Computed values

Task: estimate the r2SCAN meta-GGA result for CsFe2P2 in No. 139.
Answer: theoretical density 4.62 g cm⁻³, formation energy ΔE_cp relative to the most competing phases -49 meV per atom and E_coh 3.85 eV per atom

When Rh3Y7 (P63mc) is measured, the band gap is 0 eV (hP20 (Fe3Th7 type), a metal, no gap).
Task: estimate the DFT (PBE) result for Rh3Y7 in No. 186.
Answer: theoretical energy gap 0.00 eV

Q: What does HSE06 hybrid DFT give for AuBr3Rb in No. 12?
A: The theoretical minimum direct band gap is 1.20 eV.

Q: What does r2SCAN meta-GGA give for Cs2RbI3 in I4/mmm?
A: The theoretical density is 3.59 g cm⁻³, the formation energy ΔE_cp relative to the most competing phases is 10 meV per atom and the E_coh is 2.73 eV per atom.

Q: What does r2SCAN meta-GGA give for AlB2-type CaGa2 in No. 191?
A: The total magnetic moment per atom is 0.00 μB per atom.

Q: What does HSE06+D3 give for Br2NbS2 in No. 12?
A: The total magnetic moment per atom is 0.00 μB per atom.

Q: What does r2SCAN meta-GGA give for CoHfSn in No. 189?
A: The bulk elastic modulus is 149 GPa.

Q: What does r2SCAN+rVV10 give for cubic cesium cadmium tribromide?
A: The total magnetic moment per atom is 0.00 μB per atom.

Q: What does DFT (PBE) give for Fe4Ga4Mn4Y in No. 139?
A: The theoretical density is 7.39 g cm⁻³, the formation energy ΔE_cp relative to the most competing phases is 119 meV per atom, the E_coh is 3.96 eV per atom and the N(E_F) is 0.85 per eV per atom.

Q: What does r2SCAN+rVV10 give for AuCl2Li in No. 166?
A: The formation enthalpy is -1.20 eV per atom.

Q: What does r2SCAN meta-GGA give for CoGeNi2 in No. 139?
A: The total magnetic moment per atom is 0.65 μB per atom.

Q: What does r2SCAN meta-GGA give for MgZn2S3 in Cmc21?
A: The formation enthalpy is -1.20 eV per atom.